At the r2SCAN+D3(BJ) level, C14H14N4O4 (P-1) (at 1 GPa) (remark: without LO-TO splitting) shows a highest Γ-point phonon frequency of 3229 cm⁻¹.